Computed values

- amorphous In-Ga-Zn-O (In:Ga:Zn = 1:1:4), O atom (bonded to 1 In and 4 Zn; to 1 In and 3 Zn without the defect; 2.95 Å from the defect) at interstitial H (charge +1; as a hydroxyl; nearest metals Zn at 2.4 Å, In at 2.5 Å, Zn at 2.5 Å, In at 2.6 Å and Zn at 2.7 Å): r²SCAN (remark: not checked against measurements; a learned potential made the glass; includes a lasting rearrangement of the glass; without the cell's charged background, about 0.2 eV higher per unit of positive charge; with the core hole its sign may differ) initial-state ΔBE(O 1s) vs. the O mean in the defect-free film -0.12 eV, O 1s binding energy shift without final-state effects, relative to the same atom in the absence of the defect 0.20 eV
- a-In-Zn-O (cation ratio In:Zn = 1:3), O atom (bonded to 1 In and 3 Zn; 3.44 Å from the defect) at an O vacancy (charge 0; the missing O was bonded to 2 In and 1 Zn; nearest metals In at 2.0 Å, In at 2.1 Å, Zn at 2.6 Å, Zn at 2.8 Å and Zn at 3.4 Å): r²SCAN (remark: not checked against measurements; a learned potential made the glass; it may ionize in a larger cell; with the core hole its sign may differ) initial-state ΔBE(O 1s) vs. the O mean in the defect-free film 0.24 eV, O 1s binding energy shift without final-state effects, relative to the same atom in the absence of the defect -0.04 eV
- amorphous In-Ga-Zn-O (In:Ga:Zn = 2:3:1), O atom (bonded to 1 In and 2 Ga; 2.56 Å from the defect) at an O vacancy holding one H (charge +1; as H on metal; the missing O was bonded to 2 In and 1 Ga; nearest metals Ga at 1.9 Å, In at 1.9 Å, In at 2.5 Å, Ga at 2.9 Å and Zn at 3.0 Å): r²SCAN (remark: not checked against measurements; a learned potential made the glass; without the cell's charged background, about 0.2 eV higher per unit of positive charge; with the core hole its sign may differ) initial-state ΔBE(O 1s) vs. the O mean in the defect-free film 0.26 eV, O 1s binding energy shift without final-state effects, relative to the same atom in the absence of the defect 0.55 eV
- amorphous InGaZnO4 (cooled at 3 K/ps), O atom (bonded to 2 In and 1 Ga; 2.79 Å from the defect) at an O vacancy (charge 0; the missing O was bonded to 2 In and 1 Ga; nearest metals In at 1.4 Å, In at 2.3 Å, Ga at 2.4 Å, In at 3.1 Å and Zn at 3.2 Å): r²SCAN (remark: not checked against measurements; a learned potential made the glass; with the core hole its sign may differ) initial-state ΔBE(O 1s) vs. the O mean in the defect-free film 0.04 eV, O 1s binding energy shift without final-state effects, relative to the same atom in the absence of the defect 0.27 eV
- a-In-Zn-O (cation ratio In:Zn = 2:1), O atom (of a hydroxyl; neighbours Zn at 1.90 Å (which has 4 O), Zn at 2.18 Å (5 O), Zn at 2.30 Å (5 O); H at 0.972 Å; 0.97 Å from the defect) at interstitial H (charge -1; as a hydroxyl; nearest metals Zn at 2.4 Å, Zn at 2.7 Å, Zn at 2.7 Å, In at 2.8 Å and In at 2.9 Å): r²SCAN (remark: not checked against measurements; a learned potential made the glass; it may ionize in a larger cell; metals trap two of the electrons, and in HSE06 such forms are almost never as stable as charge +1; includes a lasting rearrangement of the glass; without the cell's charged background, about 0.2 eV higher per unit of positive charge; with the core hole its sign may differ) initial-state ΔBE(O 1s) vs. the O mean in the defect-free film 0.30 eV, O 1s binding energy shift without final-state effects, relative to the same atom in the absence of the defect 0.43 eV
- amorphous In-Ga-Zn-O (In:Ga:Zn = 4:1:1), O atom (bonded to 1 In and 2 Zn; 2.97 Å from the defect) at an O vacancy (charge 0; the missing O was bonded to 2 In and 1 Ga; nearest metals In at 1.3 Å, In at 1.9 Å, Ga at 2.6 Å, Zn at 3.1 Å and In at 3.9 Å): r²SCAN (remark: not checked against measurements; a learned potential made the glass; with the core hole its sign may differ) initial-state ΔBE(O 1s) vs. the O mean in the defect-free film -0.41 eV, O 1s binding energy shift without final-state effects, relative to the same atom in the absence of the defect -0.02 eV
- amorphous In-Ga-Zn-O (In:Ga:Zn = 1:4:1), O atom (neighbours Ga at 1.90 Å (which has 4 O), Ga at 1.91 Å (5 O), In at 2.18 Å (5 O)), quenched, defect-free, sample ID 5: r²SCAN (remark: not checked against measurements; a learned potential made the glass) initial-state ΔBE(O 1s) vs. the O mean in the defect-free film 0.38 eV
- amorphous Ga₂O₃, O atom (bonded to 3 Ga; 2.89 Å from the defect) at interstitial H (charge -1; as a hydroxyl; nearest metals Ga at 2.4 Å, Ga at 2.4 Å, Ga at 2.9 Å, Ga at 3.3 Å and Ga at 3.4 Å): r²SCAN (remark: not checked against measurements; a learned potential made the glass; metals trap two of the electrons; includes a lasting rearrangement of the glass; without the cell's charged background, about 0.2 eV higher per unit of positive charge; with the core hole its sign may differ) initial-state ΔBE(O 1s) vs. the O mean in the defect-free film -0.04 eV, O 1s binding energy shift without final-state effects, relative to the same atom in the absence of the defect 0.02 eV
- a-In-Ga-O (cation ratio In:Ga = 1:2), O atom (bonded to 1 In and 2 Ga; 3.57 Å from the defect) at interstitial H (charge -1; as H on metal; nearest metals Ga at 1.7 Å, In at 1.9 Å, Ga at 3.0 Å, Ga at 3.3 Å and In at 3.3 Å): r²SCAN (remark: not checked against measurements; a learned potential made the glass; usually not the lowest form at this charge; without the cell's charged background, about 0.2 eV higher per unit of positive charge; with the core hole its sign may differ) initial-state ΔBE(O 1s) vs. the O mean in the defect-free film 0.21 eV, O 1s binding energy shift without final-state effects, relative to the same atom in the absence of the defect 0.05 eV
- amorphous Ga-Zn oxide (Ga:Zn = 1:2), O atom (of a hydroxyl; neighbours Ga at 1.85 Å (which has 4 O), Zn at 2.00 Å (4 O), Zn at 2.32 Å (5 O); H at 1.002 Å; 1.0 Å from the defect) at interstitial H (charge +1; as a hydroxyl; nearest metals Zn at 2.2 Å, Ga at 2.5 Å, Zn at 2.5 Å, Zn at 2.9 Å and Ga at 3.0 Å): r²SCAN (remark: not checked against measurements; a learned potential made the glass; without the cell's charged background, about 0.2 eV higher per unit of positive charge; with the core hole its sign may differ) initial-state ΔBE(O 1s) vs. the O mean in the defect-free film 0.56 eV, O 1s binding energy shift without final-state effects, relative to the same atom in the absence of the defect 1.22 eV
- amorphous In-Ga-Zn-O (In:Ga:Zn = 1:3:6), O atom (bonded to 1 In, 2 Ga and 1 Zn; to 1 In, 1 Ga and 2 Zn without the defect; 3.83 Å from the defect) at interstitial H (charge -1; as a hydroxyl; nearest metals Zn at 2.3 Å, Zn at 2.3 Å, Zn at 2.6 Å, Zn at 2.7 Å and In at 2.8 Å): r²SCAN (remark: not checked against measurements; a learned potential made the glass; metals trap two of the electrons, and in HSE06 such forms are almost never as stable as charge +1; without the cell's charged background, about 0.2 eV higher per unit of positive charge; with the core hole its sign may differ) initial-state ΔBE(O 1s) vs. the O mean in the defect-free film -0.58 eV, O 1s binding energy shift without final-state effects, relative to the same atom in the absence of the defect -0.48 eV
- a-In-Ga-O (cation ratio In:Ga = 1:1), O atom (bonded to 2 In and 2 Ga; 2.91 Å from the defect) at interstitial H (charge +1; as a hydroxyl; nearest metals Ga at 2.5 Å, In at 2.6 Å, In at 2.9 Å, Ga at 3.1 Å and Ga at 3.2 Å): r²SCAN (remark: not checked against measurements; a learned potential made the glass; without the cell's charged background, about 0.2 eV higher per unit of positive charge; with the core hole its sign may differ) initial-state ΔBE(O 1s) vs. the O mean in the defect-free film -0.14 eV, O 1s binding energy shift without final-state effects, relative to the same atom in the absence of the defect 0.26 eV